Calculated properties

| formula | symmetry | theory | result |
|---|---|---|---|
| FeSbO2 | R-3m | r2SCAN meta-GGA | average spin moment ms per Fe site including the moments it induces 4.61 μB |
| LaCo2Al3 | Cmcm | r2SCAN meta-GGA | average spin moment ms per Co site including the moments it induces 1.08 μB |
| Ag3FeO4 | I-42m | r2SCAN meta-GGA | average spin moment ms per Fe site including the moments it induces 2.99 μB |
| KCaCoCl5 | C2/c | r2SCAN+U+rVV10 | average spin moment ms per Co site including the moments it induces 3 μB |